- GaCuGdGe₂₄Si₃₂P₅ in P1: DFT-r2SCAN enthalpy of formation 0.01 eV atom⁻¹